With DFT-r2SCAN, we obtain for GaO$_{8}$Sr$_{4}$Ta in Cmmm a Sr a-axis RMS displacement at 298 K of 0.090 Å, a r.m.s. amplitude of vibration of strontium parallel to the b axis at 298 K of 0.067 Å, a 298 K rms displacement ⟨u_c²⟩^(1/2) of strontium atoms of 0.090 Å, a Ga a-axis RMS displacement at 298 K of 0.057 Å, a r.m.s. amplitude of vibration of gallium parallel to the b axis at 298 K of 0.068 Å and a 298 K rms displacement ⟨u_c²⟩^(1/2) of gallium atoms of 0.057 Å.
Calculations on Ag2PdO2 in Immm with DFT-r2SCAN yield an Ag a-axis RMS displacement at 298 K of 0.167 Å, a r.m.s. amplitude of vibration of silver parallel to the b axis at 298 K of 0.103 Å, a 298 K rms displacement ⟨u_c²⟩^(1/2) of silver atoms of 0.130 Å, a Pd a-axis RMS displacement at 298 K of 0.092 Å, a r.m.s. amplitude of vibration of palladium parallel to the b axis at 298 K of 0.087 Å and a 298 K rms displacement ⟨u_c²⟩^(1/2) of palladium atoms of 0.121 Å.